crystal  symmetry  case  method  remark  result  lab value
Pb7 S3 Se3 Te1  No. 1  neutral interstitial tellurium, 28-atom cell  hybrid DFT (HSE06)  -  calculated maximum bandgap in the neighbourhood of the Fermi energy 0.697 eV; calculated highest occupied to lowest unoccupied eigenvalue gap 0.697 eV  -
Br1 H1 Hf1 Se1  No. 160  -  MACE-MPA-0+D3(BJ) (machine-learned potential)  -  incompressibility 52 GPa  -
Cr1 Ir1 O6 Tl1  No. 149  neutral copper at an interstitial site, 27-atom cell  r2SCAN-L  doubtful  average DOS within approximately ±0.4 eV of the Fermi level 0.474 states/eV per atom; spin polarization near the Fermi level 62.11 %; net spin magnetization integrated over the cell 1.001 μB; maximum spin magnetic moment on a single atom 2.132 μB  -
Ga2 In1 P3  No. 12  -  DFT (r2SCAN)  -  E_f -0.3 eV/atom  -
Ba2 Hg1 P1 Sb1  No. 11  -  DFT (r2SCAN)  -  E_f -1.0 eV/atom  -
Hf4ZnC2Sb  P-6m2  Ta substituting for Hf (site 1 of 2), 1 in 16  PET-OMAD-S (machine-learned potential)  -  substitution energy E_sub 0.8 eV  -
Hf4 N6 Ti1 Zr1  No. 143  neutral zirconium on the hafnium site (site 2 of 2), 36-atom cell  DFT (LDA)  -  average DOS within approximately ±0.4 eV of the Fermi level 0.282 states/eV per atom  -
Pt1 Y2 Zn3  No. 25  neutral vacancy on the zinc sublattice (next to 3 Zn), 24-atom cell, from the pure elements  OFR2  doubtful: it includes the strain energy of another functional's geometry  E_f 1.5 eV  -
Ca1 Cl1 In1 O2  No. 12  -  OFR2  -  calculated E_gap 2.9 eV  -
Ca1 H1 K3 O8 P2  No. 12  nitrogen at the phosphorus position, 1 in 8  hybrid DFT (HSE06)  doubtful: the cell isn't fully relaxed  calculated maximum bandgap in the neighbourhood of the Fermi energy 6.606 eV; calculated highest occupied to lowest unoccupied eigenvalue gap 6.606 eV  -
Ti2Ni-type Hf₂Rh  -  tantalum at the hafnium position (6-fold site), 1 in 16  PBEsol+DMFT  -  highest long-lived on-site d-electron moment in the paramagnetic (PM) phase 0.058 μB; largest instantaneous d-electron local moment 1.248 μB  -
LiCu3TiTe4  P-43m  neutral Te vacancy, 36-atom cell  DFT (r2SCAN)  -  average outward displacement of the defect's nearest neighbors -0.296 Å; maximum host-atom displacement Δr_max 1.881 Å  -
Al1 Au1 Nb1  No. 107  (110) slab, 8.4 Å film  PBEsol+DMFT  -  highest long-lived on-site d-electron moment in the paramagnetic (PM) phase 0.325 μB; largest instantaneous d-electron local moment 1.824 μB; quasiparticle mass renormalization 1.190  -
Al1 Pt2 Sr1 Ti1  No. 119  neutral aluminum on the titanium site, 25-atom cell, from the pure elements  PET-OMAD-S (machine-learned potential)  -  E_f -0.5 eV  -
Fe3 Mn1 Ni2  No. 99  (110) slab, 6.0 Å film  DFT-PBEsol  -  average DOS within approximately ±0.2 eV of the Fermi level 1.152 states/eV per atom; spin polarization near the Fermi level -57.89 %; maximum spin magnetic moment on a single atom 3.587 μB  -
Nb4 Ru1  No. 12  (110) slab, 12.7 Å film  DFT-PBEsol  -  workfunction 4.1 eV  -
Mn3 Ta1 Ti2  No. 123  (110) slab, 6.3 Å film  WC  doubtful: it includes the strain energy of another functional's geometry  E_surf 3.1 J m⁻²  -
ordered Fe₃Ga₂Si₂.₅Ge₁.₅  No. 38  -  DFT-PBEsol  -  E_f -0.3 eV/atom  -
PdTeI2  -  S substituting for I (2-fold site) in a sheet, 12.5% S  hybrid DFT (HSE06)  doubtful  workfunction 6.2 eV  -
C4 Hf4 N1 Zr4  No. 12  -  PET-MAD-S 1.6 (machine-learned potential)  -  incompressibility 140 GPa  -
Al2BP3  Cm  Si substituting for Al (site 1 of 4), 1 in 24  DFT (r2SCAN)  -  a 18.84 Å; unit cell dimension b 3.619 Å; lattice parameter c 6.398 Å; average nearest-neighbor distance at the 4-coordinate dopant site 2.247 Å; ΔV_atom/V_atom -0.560 %  -
Br2 Cd1 Cl2 Rb2  No. 139  (001) slab, 8.4 Å film  DFT (r2SCAN)  -  calculated E_g^dir 3.887 eV  -
AlNbO4  C2/c  -  DFT-PBEsol  -  calculated E_g^dir 2.839 eV  -
As5 Ga7 P2  No. 8  -  rev-vdW-DF2  -  calculated maximum bandgap in the neighbourhood of the Fermi energy 0.630 eV; calculated highest occupied to lowest unoccupied eigenvalue gap 0.630 eV  -
Mo6 Ta2 Ti1  No. 162  silver at the molybdenum position, 1 in 18  hybrid DFT (HSE06)  -  average DOS within approximately ±0.4 eV of the Fermi level 0.572 states/eV per atom  -
Al2 C3 Nb2 Ti3  No. 160  neutral vacancy on the carbon sublattice (site 1 of 3), 40-atom cell, from the pure elements  DFT (r2SCAN)  -  E_f 2.6 eV  -
Be1 H2 O2  No. 19  selenium at the oxygen position (site 2 of 2), 1 in 16  hybrid DFT (HSE06)  -  calculated maximum bandgap in the neighbourhood of the Fermi energy 5.086 eV; calculated highest occupied to lowest unoccupied eigenvalue gap 5.086 eV  -
HfRuSb  F-43m  (110) surface, 13.2 Å film  TM  -  average DOS within approximately ±0.2 eV of the Fermi level 0.957 states/eV per atom  -
ordered GaP₀.₇₅Sb₀.₂₅  No. 121  (100) slab, 14.0 Å film  hybrid DFT (HSE06)  -  VBM depth below vacuum 4.8 eV  -
β-As₂Te₃  No. 166  -  HISS  -  calculated maximum bandgap in the neighbourhood of the Fermi energy 0.600 eV; calculated highest occupied to lowest unoccupied eigenvalue gap 0.600 eV  As2Te3 (monoclinic, C2/m): band gap 1.0 eV (0 K)
Au1 O2 Rh1  No. 194  -  DFT (r2SCAN)  -  calculated maximum bandgap in the neighbourhood of the Fermi energy 0.719 eV; calculated highest occupied to lowest unoccupied eigenvalue gap 0.719 eV  -
Ba4 I2 S1 Te1  No. 65  -  DFT-PBEsol  -  volume per atom 38 Å³/atom  -